Compound  Space group  Functional  Remark  Magnetization M [μB/atom]  experiment
Mn2Pt3(CN)6  R-3  DFT-PBEsol  -  0.00  -
CsAgF6  R-3  r2SCAN+rVV10  -  0.00  -
Na2CaMnCl6  R-3  r2SCAN+U  the magnetic order is undecided  0.50  -
Cs2SiP2  Ibam  DFT (r2SCAN)  -  0.00  -
Rb4BiSbCl12  R-3  r2SCAN+rVV10  -  0.00  -
W4CrSi2B  I4/mcm  DFT (r2SCAN)  -  0.00  -
Gd2NCl2F  P-4m2  DFT-PBE  -  0.00  -
KLiAlF5  Cmcm  DFT-PBE  -  0.00  -
Fr2PdBr2Cl2  I4/mmm  r2SCAN+rVV10  -  0.00  -
Co2VO4  I41/amd  r2SCAN+U+rVV10  -  0.71  Co2VO4 (spinel, Fd-3m): saturation moment per atom = 0.03 μB
Hg6B8O15  Cmcm  r2SCAN+rVV10  -  0.00  -
ThCo11  I4_1/amd  DFT (r2SCAN)  -  1.49  -
cubic dirubidium telluride  -  DFT-PBE  -  0.00  -
Mo3Ga3GeSi2  C2  DFT (r2SCAN)  -  0.00  -
GdZr4N5  P4/nmm  DFT (r2SCAN)  the magnetic order is undecided  0.00  -
Li3GdF6  P4/nmm  r2SCAN+rVV10  the magnetic order is undecided  0.70  -
NbPdP8  P-31c  DFT (r2SCAN)  -  0.07  -
Ti4Be3Si3  P2_1/m  DFT (r2SCAN)  -  0.00  -
Ni3Co2Se5  C2  DFT (r2SCAN)  -  0.00  -
LiMg2Cu3  Cmmm  DFT (r2SCAN)  -  0.00  -
NiPtAl  C2/m  DFT-PBE  -  0.00  -
Al(SeO3)Cl·6H2O  R3  r2SCAN+rVV10  -  0.00  -
CaBeSbH  P3m1  hybrid DFT (HSE06)  -  0.00  -
InTaI6  R-3  DFT (r2SCAN)  -  0.00  -
Ni2Mn3O8  P6_3mc  r2SCAN+U  the magnetic order is undecided  0.00  -
CrSeBr (chromium selenide bromide)  F-43m  DFT-PBE  -  0.00  -
YCo2C2  P6_3/mmc  DFT (r2SCAN)  -  0.00  -
Rb3MgH5  I4/mcm  DFT (r2SCAN)  -  0.00  -
Ga2HfSe4  R3m  r2SCAN+rVV10  -  0.00  -
AuScO2  P6_3/mmc  DFT-PBE  -  0.00  -
Rb4Te  Pm-3m  DFT-PBE  -  0.00  -
Mo(OH)3  P1  r2SCAN+rVV10  -  0.00  -